DFT results

diamond cubic Si (space group Fd-3m), N_i center, charge +1, C2v symmetry, local vibrational mode: the highest of 2, mainly a stretch of Si-N by r2SCAN → harmonic wavenumber 881 cm⁻¹, harmonic vibrational frequency (64-site supercell, single k-point) 881 cm⁻¹, ν̃_harm (¹⁴N → ¹⁵N at the defect's N) 860 cm⁻¹, harmonic wavenumber for ²⁸Si → ³⁰Si substitution at a site 1.70 Å from the N atom of the defect 872 cm⁻¹
gas-phase dissociative ionization e⁻ + TeH(SiMe3) → TeH⁺ + SiMe3 + 2 e⁻ by ωB97M-V//ωB97X-D3(BJ) (remark: not checked against measurements) → thermodynamic threshold energy at 0 K 12.01 eV
the aqueous equilibrium [Cu(H2O)6]²⁺ + NH2OH ⇌ [Cu(NH2OH)(H2O)5]²⁺ + H2O, ligand, in any protonation state: hydroxylamine by ωB97M-V/SMD//B3LYP-D4 with 12 explicit outer waters (remark: this method missed its lab check; the method's mean absolute error on like measurements is 1.8 log units) → log₁₀ K_bind (25 °C) 4.3, ΔrG° at 25 °C -24.6 kJ mol⁻¹
InAs (space group P63mc), I1 stacking fault on (0001) by HSE06 on r²SCAN geometries → fault-induced potential step ΔV (electron potential energy), crossing towards the cation face -0.014 eV
glassy InGaZnO4, O atom (bonded to 2 In, 1 Ga and 1 Zn; to 1 In, 1 Ga and 1 Zn without the defect; 3.64 Å from the defect) at an O vacancy holding one H (charge -1; as H on metal; the missing O was bonded to 1 In, 1 Ga and 2 Zn; nearest metals Ga at 1.7 Å, Zn at 2.0 Å, Zn at 2.4 Å, In at 3.1 Å and Ga at 3.2 Å) by LAK on r²SCAN geometries (remark: such values missed their lab check; a learned potential made the glass; it may ionize in a larger cell; metals trap two of the electrons, and in HSE06 such forms are almost never as stable as charge +1) → ¹⁷O C_Q 2.70 MHz
Ga vacancy (V_Ga) near the interface of an a-Al2O3 film on a-InGa3Zn2O8, 2.2 Å into the amorphous InGa3Zn2O8 from interface 1 by HSE06 (remark: one site in one model; a metastable level; the defect moves or rebonds away from this site; this method missed its lab check) → (-2/-3) charge transition level above the a-InGa3Zn2O8 VBM 1.48 eV
wurtzite AlN (space group P63mc), interstitial Li, charge +1 by HSE06 → Li self-force constant along the softest principal axis 7.2 eV/Å², Li self-force constant in the principal direction of intermediate stiffness 10.7 eV/Å², maximum principal value of the onsite force-constant tensor Φii of the lithium atom 10.7 eV/Å²
free-standing (001) slab of polar orthorhombic (Pca21) ZrO2 with 6 cation layers, polar axis c, with 1 × (3 O replaced by 2 N) on each face per 27 Å² cell, faces named by its polarization as cut by r²SCAN+rVV10 (remark: not checked against measurements; the film left that phase as it relaxed, and what it became depends on the search) → slab excess energy over the bulk crystal and isolated NH3 and H2O at 0 K, divided by the combined area of both faces 5.144 J m-2, excess energy over the bulk monoclinic (P21/c) polymorph and free NH3 and H2O molecules at 0 K 1463.1 meV per cation, vacuum level difference between the polar faces (positive minus negative) 0.52 eV
β-Si3N4, Au_Si center by r2SCAN (remark: this charge state isn't settled) → QTAIM charge of the Au atom with the defect in the +1 charge state 1.02 e, QTAIM charge of the Au atom with the defect in the 0 charge state 0.95 e, QTAIM charge of the Au atom with the defect in the -1 charge state 0.81 e
vapor-phase ligand metathesis of IrF6 with SiCl4 giving IrClF5 and SiCl3F by transition-state theory with Eckart tunneling on r²SCAN-D4//ωB97X-D3(BJ) (remark: not checked against measurements; strong spin-orbit coupling is left out) → log10 of the high-pressure-limit rate constant (cm³ molecule⁻¹ s⁻¹) at 100 °C -30.9, log10 of the high-pressure-limit rate constant (cm³ molecule⁻¹ s⁻¹) at 200 °C -27.0, log10 of the high-pressure-limit rate constant (cm³ molecule⁻¹ s⁻¹) at 300 °C -24.5, log10 of the high-pressure-limit rate constant (cm³ molecule⁻¹ s⁻¹) at 400 °C -22.8
reaction AlBr* + H* → Al* + HBr* on Al-terminated γ-TiAl(110) by optB88-vdW//rev-vdW-DF2 (remark: this method puts whole depositions too far uphill) → surface reaction energy ΔE, each adsorbate in its own cell 2.53 eV
Au_2 cluster on monolayer WSe2, lowest form found, unreacted with the surface by PBEsol (remark: the same calculation in r2SCAN+rVV10 missed its lab check) → Eb/n relative to isolated adatoms (positive = attractive) 0.94 eV, adatom detachment energy (one atom, final state an isolated adatom) 1.88 eV, formation energy per metal atom (reference: bulk metal) 1.78 eV, Eb = (E_slab + n E_atom − E_cluster/slab)/n 1.95 eV
bare monoclinic HfO2(001), etch step CF4(g) → CF3 (on 1 Hf and 1 O) + F (on 2 Hf) (CF4 breaking its C-F bond), 1.06 nm² cell by HSE06-D3(BJ)//r²SCAN+rVV10 (remark: not checked against measurements; the surface is metastable, as it has a lower form) → adsorption energy E_ads prior to reaction, with negative values for exothermic adsorption -0.24 eV, E(product) − E(separated reactants) -2.81 eV
N vacancy near the interface of Si3N4 on polar GaN surfaces, 6.0 Å into the GaN from interface 2, the N face, (000-1), of GaN against Si3N4, total charge +2, reaction: H in the N vacancy → the vacancy + H on a nearby anion by r²SCAN + transition-state theory with a kT/h prefactor (remark: one path at one site in one model; not checked against measurements) → log10 kf (kf in s⁻¹, ZPE-corrected) at 125 °C -16.2, log10 kf (kf in s⁻¹, ZPE-corrected) at 400 °C -4.1
clean Mo(110), surface Mo atom (bonded to 10 Mo, and to O of the adsorbate; level with the adsorbate-free surface's top heavy atom; one of 2 alike) beside reacted N2O (split into N2 (on Mo) and O (on Mo)), coverage 0.89 per nm² by r²SCAN on r²SCAN+rVV10 geometries (remark: other products may be lower) → Bader atomic charge q(Mo) in the electronic ground state 0.31 e, Q_Bader of Mo (final state, incl. core-hole charge) -0.13 e, range (max − min) of Mo 3d5/2 shifts over like atoms in the initial-state approximation 0.24 eV
methylated amorphous SiO2 with 2.8 Si-CH3/nm² and 1.4 OH/nm² (model of SiOCH), reaction O-H* + HfCp(NMe2)3 → O-Hf(C5H5)(NMe2)2* + HNMe2 (HfCp(NMe2)3 = (cyclopentadienyl)tris(dimethylamido)hafnium), 1.45 nm² cell, gas at 10 Pa by transition-state theory on r²SCAN+rVV10 (remark: this method missed its lab check on sticking probabilities; one patch of a glass that a learned potential made; the slab may have a lower form) → log10 of the site-normalized net reaction rate in s⁻¹ at 150 °C, with competing channels neglected 4.1, log10 of the site-normalized net reaction rate in s⁻¹ at 250 °C, with competing channels neglected 4.0, log10 of the site-normalized net reaction rate in s⁻¹ at 350 °C, with competing channels neglected 3.6, log10 of the site-normalized net reaction rate in s⁻¹ at 450 °C, with competing channels neglected 2.8